clean molybdenum (110) surface, reaction phenol → C6H5O* + H* (by C-H scission), in-plane cell area 1.12 nm² / optB88-vdW//r²SCAN+rVV10 (remark: r2SCAN+rVV10 missed its lab check on barriers) / activation barrier from the adsorbed state: 0.92 eV / transition-state energy referenced to the reactants at infinite separation: -1.56 eV
the gas-phase ion-pair formation e⁻ + GaMe(iPr) → Ga(iPr)⁺ + CH3⁻ + e⁻ / PBE0-D3(BJ)//ωB97X-D3(BJ) (remark: not checked against measurements) / thermochemical onset at 0 K: 8.49 eV
the intermediate in the aqueous cleavage of the Ga-O bond of Ga(OH)2(H2O)-OIn(OH)2(H2O) (a cluster model of an oxide of In, Ga, Zn or Sn, such as IGZO or ITO) by H2O2 (keeping its O-O bond), 3 further explicit waters, etchant at 1 mol/L, a path on which the metal first binds the new group; at this point: with the bond whole and a new group other than water on the metal / ωB97M-V/SMD//B3LYP-D4 / WBI of the Ga–O bond to the leaving group: 0.53 / IAO charge on the central Ga atom: 1.37 e / charge of the departing O atom in the intrinsic atomic orbital basis: -0.86 e
AuAl [P21/m], interstitial O, cell with β = 92° / r²SCAN (remark: a host atom left its site as it relaxed) / relaxation volume in a 240-site supercell: 11.1 Å^3 / minimum interatomic distance between the defect atom and Al: 1.80 angstrom / Bader charge on the O point-defect atom: -1.75 e
one K atom on free-standing monolayer 1T-HfSe2 with two Se vacancies, one in each face and as close as they can be, at the transition state for passing through / r²SCAN+rVV10 / distance from the sheet's mid-plane: 0.10 angstrom / net Bader charge of K: 0.79 e / d_min(K–Se): 3.10 angstrom / d_min(K–Hf): 3.49 angstrom / deformation energy of the sheet: 2.08 eV
O vacancy with one extra Cl atom near the interface between (001)-oriented bixbyite In2O3 and an amorphous Al2O3 overlayer, 7.3 Å past interface 1 into the bixbyite In2O3 / HISS (remark: one site in one model; not checked against measurements) / energy released on binding a free Cl atom, with the defect in charge state +1 both before and after: 3.10 eV / energy released on capturing an isolated chlorine atom from vacuum (EF − EV = 0 in bixbyite In2O3): -0.25 eV / chlorine binding energy referenced to the isolated atom (Fermi energy at the center of the bixbyite In2O3 bandgap, positive if favorable): 1.52 eV / energy released on binding a free Cl atom with the Fermi level at the bottom of the conduction band of bixbyite In2O3: 2.93 eV
θ-TaN(0001), with a full layer of NH in the places of the next N / rev-vdW-DF2 (remark: an idealized termination) / d-band centroid of outermost-layer Ta measured from the Fermi level: 2.07 eV
ZnGaInO4 [P2/m, no. 10], Fe dopant on a Ga site (Fe(Ga)), Ga and Zn ordered in rows, charge 0, spin 5/2, about Cs symmetry, nucleus: In with 6 O at 2.15 to 2.21 Å, 3.62 Å from the atom with the most spin, mean of 2 alike / PBEsol on HSE06 geometries / e²Qq/h of ¹¹⁵In: 147 MHz / spin density integrated over the atom's Voronoi cell: 0.004 electrons
clean ruthenium (0001) surface, reaction Hf(NMe2)4 → C8H23HfN4* + H* (by C-H scission; Hf(NMe2)4 = tetrakis(dimethylamido)hafnium) at a full inhibitor layer of 3-hexyne (bound by hexyne → C6H9* + ½ H2; 3.2 per nm²), less one molecule per cell,, in-plane cell area 1.57 nm² / r²SCAN+rVV10 / C–H distance between the reacting atoms in the transition state: 1.67 angstrom / H–Ru distance between the reacting atoms in the transition state: 1.72 angstrom / C–Ru distance between the reacting atoms in the transition state: 2.44 angstrom
dissociation of adsorbed cyclo[CH(SiH)CHCHCHCH] into adsorbed Cp and adsorbed SiH on Si-terminated C54-TiSi2(111) / rev-vdW-DF2 (remark: not checked against measurements; the surface itself rearranges) / reaction energy for separately adsorbed reactants and products: -0.13 eV
amorphous In-Ga-Zn oxide (In:Ga:Zn = 2:1:3), Zn atom (bonded to 5 O; 3.71 Å from the defect) at an O vacancy (charge 0; the missing O was bonded to 2 In and 2 Zn; nearest metals Zn at 1.6 Å, In at 1.7 Å, In at 2.4 Å, Zn at 2.4 Å and Zn at 3.7 Å) / HSE06 on r²SCAN geometries (remark: such values missed their lab check; a learned potential made the glass) / zinc-67 quadrupolar coupling C_Q: 16.9 MHz
InGaZnO4 (R3m) with Ta on 11.1% of the In sites (1.4×10²¹ cm⁻³), crystal with Ga and Zn in separate layers, periodic array of neutral dopants, at the undoped r2SCAN lattice, no spin-orbit coupling / HSE06 on r²SCAN geometries (remark: this method missed its lab check) / calculated band gap change of the undoped host at the same electron concentration in a jellium background: -0.200 eV / optical bandgap increase of the undoped host with as many excess electrons in a homogeneous neutralizing background: 1.808 eV / conductivity effective mass of the undoped host with an equal electron concentration in jellium: 0.593 mₑ / bare plasma energy of the jellium-doped host at the same electron density: 2.52 eV
TS1 structure for attack of HF on Zr(OH)3-OZr(OH)3 (a molecular model of ZrO2) leading to Zr–O cleavage in water, 3 further explicit waters, etchant at 1 mol/L, a path on which the metal first binds the new group; at this point: Zr-F forms / ωB97M-V/SMD//B3LYP-D4 / WBI of the Zr–O bond to the leaving group: 0.52 / IAO charge on the central Zr atom: 1.79 e / charge of the departing O atom in the intrinsic atomic orbital basis: -0.81 e / bond order (Wiberg) of the nascent Zr–F bond: 0.08
Al(C2H5)2F* → Al(C2H5)F* + C2H5* on Al/Co-terminated CoAl(110) / rev-vdW-DF2 / d(Al–C) at the transition state for the bond being cleaved: 2.45 angstrom / TS imaginary mode frequency with a frozen slab (absolute value): 72 cm-1 / net Bader charge of the adsorbate at the transition state: -0.07 e / ΔE_ZPE‡ for the forward reaction: -0.02 eV
isolated neutral Ca–Ru atom pair, CM-frame energies, classical scattering off the repulsive wall of the lowest electronic state found / scalar-relativistic MP2 (remark: not checked against measurements; far from CCSD(T), as second order isn't enough) / transport cross-section σtr at E = 100 eV: 3.72 Å² / transport cross-section σtr at E = 300 eV: 2.38 Å² / transport cross-section σtr at E = 1000 eV: 1.32 Å² / transport cross-section σtr at E = 3000 eV: 0.656 Å²
polar o-Hf0.5Zr0.5O2 with 3.12% of the cations replaced by Zn and 1.56% of the O sites left vacant as compensation, (111) layer strained biaxially by 0%, random alloy modelled by a single Zr16Hf15ZnO63 SQS, no domain walls, long axis as 1 and polarization direction as 3, fluorite taken as the nonpolar reference / r²SCAN+rVV10 (remark: not checked against measurements) / stiffness coefficient C44: 85 GPa / stiffness coefficient C55: 83 GPa / stiffness coefficient C66: 120 GPa